{"compound": "(101)-oriented SiO2 in the alpha-cristobalite phase with 4.9 surface F atoms per nm²", "system": "etch step (*O)3SiF + HF(g) → (*O)2SiF2 + *OH (HF breaking the Si-O back bond), in-plane cell area of 1.63 nm²", "method": "r2SCAN+rVV10", "Si-F distance at the transition state (a bond that the reaction forms) [Å]": 1.85, "O-H distance at the transition state (a bond that the reaction forms) [Å]": 1.14, "scissile F–H bond length in the transition structure [Å]": 1.22, "scissile Si–O bond length in the transition structure [Å]": 1.78, "ν_imag(TS) (lower bound) [cm-1]": 650}
{"compound": "O vacancy near the interface of a SiO2 layer on the polar faces of Al0.25Ga0.75N", "system": "1.0 Å into the amorphous SiO2 from interface 1, the metal face, (0001), of Al0.25Ga0.75N against SiO2, total charge 0, reaction: the O vacancy + H2 → 2 H on its cations", "method": "HSE06", "remark": "one path at one site in one model; the reactants have a lower arrangement; not checked against measurements", "ΔE‡ (forward) [eV]": 0.50, "total-energy change from initial to final state [eV]": -0.87}
{"compound": "Ir(111) (clean surface)", "system": "surface Ir atom (bonded to 9 Ir, and to Si of the adsorbate; 0.1 Å above the adsorbate-free surface's top heavy atom; one of 3 alike) beside reacted SiCl2 (split into ClSi (on Ir) and Cl (on Ir)), 0.98 nm⁻² coverage", "method": "r2SCAN+rVV10", "remark": "other products may be lower", "smallest bonded Ir–Ir distance [Å]": 2.64, "maximum Ir–Ir bond length [Å]": 2.86, "r(Ir_surf–Si_ads) [Å]": 2.32}
{"compound": "Si(100)-p(2×2) (clean, buckled dimers)", "system": "N atom (in C3H10NSi; bonded to H and Si, and to Si of the surface) of reacted SiMe3(NHSiMe3) (split into C3H9Si (on Si) and C3H10NSi (on Si)), 0.85 nm⁻² coverage", "method": "r2SCAN on r2SCAN+rVV10 geometries", "remark": "other products may be lower", "Bader atomic charge q(N) in the electronic ground state [e]": -1.96, "q_Bader(N) with the core hole (hole charge included) [e]": -1.56, "ΔN_Bader of the adsorbate (core-hole state minus ground state, overestimates charge transfer)": 0.17}
{"compound": "TiI2 adsorbed on Si/Ti-terminated Ti5Si3(0001)", "method": "optB88-vdW//rev-vdW-DF2", "remark": "the same calculation in rev-vdW-DF2 missed its lab check; some starts fell apart, so it may be short-lived", "E_f [reference phases: Ti(s), HI(g), H2(g)] [eV]": -5.03}
{"compound": "gaseous Te(iPr)⁺", "system": "cation of: isopropyltellurium", "method": "ωB97M-V//ωB97X-D3(BJ)", "spin multiplicity of the ground state": 3}
{"compound": "4H-SiC (P63mc) doped with tin to 3.0×10²¹ cm⁻³ (6.25% of the carbon sites)", "system": "neutral dopant in a periodic supercell, hexagonal site with 4 Si neighbors, undoped r2SCAN lattice parameters, 3m site symmetry, without SOC", "method": "TASK on r2SCAN geometries", "remark": "not checked against measurements; another form is close in energy, and other methods may prefer it; the doped cell is a semimetal", "calculated mean energy of the lowest Sn p level in the gap (above the valence band edge) [eV]": 1.46, "calculated bottom of the lowest Sn p level in the gap (above the valence band edge) [eV]": 0.78, "calculated top of the lowest Sn p level in the gap (above the valence band edge) [eV]": 2.13, "filling of the lowest Sn p level in the gap [%]": 100, "share on Sn of the lowest Sn p level in the gap [%]": 36}
{"compound": "amorphous InGaZnO4 of low density (4.75 g/cm³)", "system": "O atom (neighbours Zn at 1.80 Å (which has 3 O), Zn at 1.84 Å (3 O), In at 2.13 Å (6 O); 3.55 Å from the defect) at an O vacancy holding one H (charge +1; as H on metal; the missing O was bonded to 2 In and 1 Zn; nearest metals In at 1.7 Å, In at 2.4 Å, Ga at 3.1 Å, Zn at 3.3 Å and In at 3.6 Å)", "method": "LAK ΔSCF on r2SCAN geometries", "remark": "not checked against measurements; a learned potential made the glass; without the cell's charged background, about 0.2 eV higher per unit of positive charge", "O 1s core-level shift (CLS) from the mean O binding energy in the pristine film [eV]": 0.08}
{"compound": "Sn-doped tetragonal ZrO2 (P42/nmc) with 25% of the cation sites substituted", "system": "unstressed, disorder represented by a single Zr24Sn8O64 quasirandom cell", "method": "LDA", "remark": "not checked against measurements; the tetragonal cell is distorted, and is tetragonal only on average", "calculated band gap (counting any defect levels) [eV]": 3.4}
{"compound": "fluorinated α-Al2O3(0001) surface with 15.3 bridging F atoms per nm²", "system": "reacted SiH2 (turned into FH2Si (with F from the slab, on Al)), 0.73 nm⁻² coverage", "method": "r2SCAN on r2SCAN+rVV10 geometries", "remark": "other products may be lower", "change in the vacuum energy level from the adsorbate-free to the adsorbate-covered surface [eV]": 0.23}
{"compound": "surface reaction SiCl* + H* → HCl* + Si* on the Ni/Si-terminated NiSi(111) surface", "method": "optB88-vdW//rev-vdW-DF2", "remark": "not checked against measurements", "Δ_rE for separately adsorbed species [eV]": 1.55}
{"compound": "reaction SiHN(CH3)2* → N(CH3)2* + SiH* on Ru/Si-terminated CsCl-type RuSi(110)", "method": "harmonic transition-state theory on optB88-vdW//rev-vdW-DF2", "remark": "the same calculation in rev-vdW-DF2 missed its lab check on barriers", "base-10 logarithm of the forward reaction rate constant in s⁻¹ at 200 °C": 2.5, "base-10 logarithm of the forward reaction rate constant in s⁻¹ at 300 °C": 4.4, "base-10 logarithm of the forward reaction rate constant in s⁻¹ at 400 °C": 5.7, "log10 of the reverse reaction rate per site in s⁻¹ at unit coverages and 300 °C": 12.2}
{"compound": "chlorine incorporated in place of oxygen in an amorphous oxide of In, Ga and Zn in the atomic ratio 1:3:6", "system": "oxygen site, original nearest neighbors: Ga 1.84 Å, Zn 1.99 Å, Zn 2.01 Å, Zn 2.07 Å", "method": "HSE06 (relaxed in HSE06)", "remark": "a learned potential made the glass; not checked against measurements; one site in one model", "O-vacancy filling reaction energy vs. ½Cl2 (q_empty = 0, q_filled = +1, E_F at CBM, favorable below zero) [eV]": -1.98, "O-vacancy filling reaction energy vs. ½Cl2 (q_empty = +2, q_filled = +1, E_F at CBM, favorable below zero) [eV]": -2.20}
{"compound": "ion-pair dissociation of gaseous InI into In⁺ and I⁻ by electron impact", "method": "PBE0-D3(BJ)//ωB97X-D3(BJ)", "remark": "not checked against measurements", "0 K thermochemical limit for the reaction [eV]": 6.10}
{"compound": "reaction Cu(P(CH3)3)(acac)* → Cu(acac)* + P(CH3)3* on Al-terminated θ-CuAl2(001)", "system": "acac: acetylacetonate", "method": "RPBE//rev-vdW-DF2", "remark": "the barrier may be far too high, as the path may not begin at the reactant's lowest pose", "transition-state level on the energy profile, with the gas-phase reactant as zero [eV]": -0.97}
{"compound": "HCO adsorbed on Si-terminated TaSi2(10-12)", "method": "rev-vdW-DF2", "minimum adsorbate–surface C–Si distance [Å]": 1.92, "minimum adsorbate–surface C–Ta distance [Å]": 2.30, "minimum adsorbate–surface O–Si distance [Å]": 1.78, "minimum adsorbate–surface O–Ta distance [Å]": 2.25, "r(C–H) within the adsorbate [Å]": 1.10, "r(C–O) within the adsorbate [Å]": 1.52}